Simulation summary

Within r2SCAN, Cu2ZrSSeTe [C2/m] is found to have a formation energy of -0.86 eV/atom. Nb8Pb [I4/mmm, No. 139] was studied in SevenNet-0 (machine-learned potential), where its formation energy equals 0.07 eV/atom. the NbRh (110) surface [Pmma, No. 51] (6.5 Å thin film) was studied in PET-MAD-S 1.6 (machine-learned potential), where its surface energy equals 2.71 J/m2. the KIrF6 (11-20) surface [R-3m, No. 166] (15.2 Å thin film) was studied in mBEEF, where its magnetic moment equals 0.25 μB/atom. The neutral cobalt vacancy (next to 4 Co and 8 Pt) in Co3Pt5 [Cmmm, No. 65] (cell size N_atoms = 32) was studied in r2SCAN, where its mean outward shift of the defect site's first shell of neighbours equals -0.010 Å and its largest shift of a host atom equals 0.028 Å. A neutral germanium-on-iridium antisite in SrMgIrGe2 [I-4m2, No. 119] (25-atom supercell, referenced to the pure elements) was studied in r2SCAN, where its formation energy equals 0.32 eV. Within r2SCAN+D3(BJ), a cobalt-for-germanium substitution in GeS2 [P4_2/nmc, No. 137] (1-in-8 replacement) (remark: doubtful) is found to have a substitution energy of 1.23 eV. Within HSE06, SrMn2Sb2 [P-3m1, No. 164] is found to have a calculated widest gap near the Fermi level of 0.904 eV, a calculated gap between filled and empty levels of 0.904 eV and a largest spin moment on one atom of 4.532 μB. the SrMgAu5 (100) surface [I-4m2, No. 119] (14.3 Å thin film) was studied in r2SCAN+SOC, where its work function equals 4.44 eV. Within HSE06, Sb substituting for V (4-fold site) in Sc2VO5 [I-4] (1 in 5) (remark: doubtful) is found to have a calculated widest gap near the Fermi level of 1.760 eV. Within BEEF-vdW, Fe3Co3Ni [I4mm, No. 107] is found to have a calculated band gap of 0.00 eV. Ba3FeN3 [P6_3/m, No. 176] was studied in PBEsol+DMFT, where its largest lasting moment of a d shell in the paramagnet equals 1.954 μB and its largest instantaneous moment of a d shell equals 2.380 μB. Within PBEsol, Ge3Sb2Se3Te3 [P1, No. 1] (remark: doubtful: the average over energy may be far from the value at the Fermi level itself, and can even change the other way) is found to have a density of states within about 0.4 eV of the Fermi level of 0.228 states/eV per atom. Within rev-vdW-DF2, Pb2Sn6Se7S [Cm, No. 8] is found to have a volume of 27.1 Å³/atom. Within MACE-MPA-0 (machine-learned potential), Te substituting for S (site 2 of 2) in Cd5OS4 [I-4m2] (1 in 12) is found to have a substitution energy of 0.71 eV. Within HSE06, the (100) surface of Tl2ZnF4 [I4/mmm] (10.3 Å film) is found to have a surface energy of 0.26 J/m2.